DFT results

ordered Sn0.5Ge0.5Se0.25S0.5Te0.25 in Pm; PET-MAD-S 1.6 (machine-learned potential) (remark: doubtful: it includes the strain energy of another functional's geometry); ΔE_mix vs. Pm Sn2Ge2Se3Te and Pm Sn2Ge2S3Te 8.813 meV atom⁻¹
ordered Sn0.5Ge0.5Se0.5S0.25Te0.25 in Pm; PET-MAD-S 1.6 (machine-learned potential) (remark: doubtful: it includes the strain energy of another functional's geometry); ΔE_mix vs. Pm Sn2Ge2Se3Te and Pm Sn2Ge2S3Te -1.254 meV atom⁻¹